Formula	Method	Remark	Log10 of the compensating charge per cm³
MoS$_{2}$–WS$_{2}$ alloy (15% WS$_{2}$) doped with P to 10^17.85 cm⁻³ and grown at 650 °C at anion share 0.62	VASP (PBEsol with hybrid band edges)	an upper limit	12
crystal of ZnTe with arsenic doping of 10^18.2 per cm³, thermally annealed at 250 °C following 250 °C growth at anion share 0.23 under hydrogen at 10^−1 bar	our DFT code (r²SCAN)	an upper limit	12
crystal of SnS with sodium doping of 10^18.1 per cm³, thermally annealed at 350 °C following 350 °C growth at anion share 1 under hydrogen at 10^−4 bar	VASP (PBEsol with hybrid band edges)	hydrogen from H2 or its compound with the anion, whichever gives it the lower chemical potential; an upper limit	12
beryllium-doped BAs with a dopant concentration of 10^19 cm⁻³, grown at 900 °C and anion share 0.2	VASP (PBEsol)	an upper limit	12
SnS with 25% SnSe, doped with 10^18.4 cm⁻³ Na, grown at 300 °C with anion share 1	VASP (PBEsol with hybrid band edges)	an upper limit	12
gallium-doped GeO$_{2}$ with a dopant concentration of 10^18.3 cm⁻³, grown at 700 °C and anion share 0.9	our DFT code (r²SCAN)	an upper limit	12
niobium-doped MoS$_{2}$ with a dopant concentration of 10^19.5 cm⁻³, grown at 700 °C and anion share 0.7	VASP (PBEsol)	an upper limit	12
SnSe, doped with 10^18.1 cm⁻³ Na, grown at 200 °C with anion share 1	our DFT code (r²SCAN)	an upper limit	12
CuGaO$_{2}$–CuAlO$_{2}$ alloy (25% CuAlO$_{2}$) doped with Mg to 10^20.46 cm⁻³, grown at 440 °C, anion share 0.65, copper share 1 and a hydrogen partial pressure of 10^−2 bar, with a post-growth anneal at 440 °C	HSE06 defect energies in mass-action equilibrium	hydrogen from H2 or its compound with the anion, whichever gives it the lower chemical potential; an upper limit	12
350 °C-annealed GaSb with an AlSb content of 40% and zinc doping of 10^18.9 cm⁻³ (growth conditions: 440 °C, anion share 0.5, 10^−3 bar hydrogen)	HSE (33% exact exchange) defect energies in mass action	an upper limit	12
900 °C-grown Ge with 10^19.92/cm³ Ga doping and 10^20/cm³ Sn co-doping	VASP (PBEsol)	an upper limit	12
Cu2O, doped with 10^15.8 cm⁻³ Sr, grown at 620 °C with anion share 0.8	VASP (PBEsol with hybrid band edges)	-	18.14
350 °C-annealed GaSb with an AlSb content of 40% and beryllium doping of 10^18.85 cm⁻³ (growth conditions: 400 °C, anion share 0.85, 10^−3 bar hydrogen)	our DFT code (r²SCAN)	an upper limit	12
MoSe$_{2}$–WSe$_{2}$ alloy (40% WSe$_{2}$) doped with Nb to 10^20.6 cm⁻³ and grown at 1100 °C at anion share 0.65	VASP (PBEsol with hybrid band edges)	an upper limit	12
tantalum-doped WS$_{2}$ with a dopant concentration of 10^19 cm⁻³, grown at 900 °C and anion share 0	VASP (PBEsol with hybrid band edges)	an upper limit	12
WS$_{2}$–WSe$_{2}$ alloy (50% WSe$_{2}$) doped with Nb to 10^20.66 cm⁻³ and grown at 1000 °C at anion share 0.7	HSE06 defect energies with mass action	an upper limit	12
GaSb, doped with 10^18.77 cm⁻³ Zn, grown at 520 °C with anion share 0.5	our DFT code (r²SCAN)	an upper limit	12
niobium-doped WSe$_{2}$ with a dopant concentration of 10^18.5 cm⁻³, grown at 650 °C and anion share 0.3	VASP (PBEsol with hybrid band edges)	an upper limit	12
WSe$_{2}$–WS$_{2}$ alloy (5% WS$_{2}$) doped with Ta to 10^20.61 cm⁻³ and grown at 1100 °C at anion share 0.8	HSE06 defect energies with mass action	an upper limit	12
GaP with 20% GaAs, doped with 10^16.5 cm⁻³ Hg, grown at 725 °C with anion share 0.5 and 10^−1.5 bar of hydrogen, annealed at 375 °C	HSE (33% exact exchange) defect energies in mass action	an upper limit	12
Al-doped 3C-SiC (10^16.5 cm⁻³) grown at 1200 °C with an anion share of 1	VASP (PBEsol with hybrid band edges)	an upper limit	12
gallium-doped Ge–40% Si alloy grown at 900 °C with a dopant concentration of 10^18.6 cm⁻³	VASP (PBEsol with hybrid band edges)	an upper limit	12
GaAs with 50% GaSb, doped with 10^18.43 cm⁻³ Cd, grown at 500 °C with anion share 0.3	HSE (33% exact exchange) defect energies with PBEsol corrections in mass action	an upper limit	12
WS2, doped with 10^17.1 cm⁻³ As, grown at 600 °C with anion share 0.3 and 10^−3.5 bar of hydrogen, annealed at 425 °C	VASP (PBEsol with hybrid band edges)	hydrogen from H2 or its compound with the anion, whichever gives it the lower chemical potential; an upper limit	12